Computed values

With r²SCAN, we obtain for ScMgZn2 in Fm-3m a plasma frequency of 5.7 eV, an rms electron speed at EF of 0.82 ×10⁶ m/s, an electron–phonon coupling-weighted log-average phonon energy ħω_log of 16 meV, an Allen–Dynes root-mean-square phonon frequency ω2 of 20 meV, a λ⟨ω²⟩ of 100 meV² and a phonon energy at 50% of the integrated e-ph coupling strength λ of 15 meV.

Calculations on CoPd7 in Fm-3m with GGA-PBEsol yield a majority-spin plasma energy of 4.6 eV, a density of states at the Fermi energy in the majority spin channel of 0.32 per eV per atom, an e–ph coupling parameter λ_maj of majority-spin electrons of 0.13, a majority-spin transport electron-phonon coupling constant of 0.12, a Drude plasma energy ħω_p in the minority-spin channel of 3.4 eV and a Fermi-level DOS of minority-spin electrons of 1.44 per eV per atom.

With r²SCAN, we obtain for VSiAs in P4/nmm a plasma frequency of 1.9 eV, an rms electron speed at EF of 0.36 ×10⁶ m/s, a Fermi-level density of states g(EF) summed over spin of 0.16 per eV per atom, an EPC constant λ of 0.10, a transport e-ph coupling strength (λtr) of 0.11 and an energy below which phonons contribute 50% of the transport coupling constant λtr of 24 meV.

With PBEsol with spin–orbit coupling, we obtain for BaPtGe3 in I4mm a Drude plasma frequency in the a direction of 4.6 eV and a c-axis plasma frequency of 3.9 eV.

With PBEsol with spin–orbit coupling, we obtain for Ca2PdPt2 in Immm a plasma frequency of 3.3 eV, an rms electron speed at EF of 0.50 ×10⁶ m/s, an electron–phonon coupling-weighted log-average phonon energy ħω_log of 12 meV, an Allen–Dynes root-mean-square phonon frequency ω2 of 15 meV, a λ⟨ω²⟩ of 42 meV² and a phonon energy at 50% of the integrated e-ph coupling strength λ of 11 meV.

Calculations on TiIrGa in P-62m with PBEsol with spin–orbit coupling yield a Drude plasma frequency in the a direction of 1.6 eV and a c-axis plasma frequency of 1.4 eV.

With r²SCAN, we obtain for TiRhPdCu in Pmmm a plasma frequency of 2.8 eV, an rms electron speed at EF of 0.46 ×10⁶ m/s, an electron–phonon coupling-weighted log-average phonon energy ħω_log of 21 meV, an Allen–Dynes root-mean-square phonon frequency ω2 of 23 meV, a λ⟨ω²⟩ of 51 meV² and a phonon energy at 50% of the integrated e-ph coupling strength λ of 23 meV.

With PBEsol with spin–orbit coupling, we obtain for HfPdGa in P-62c a Drude plasma frequency in the a direction of 0.96 eV and a c-axis plasma frequency of 2.8 eV.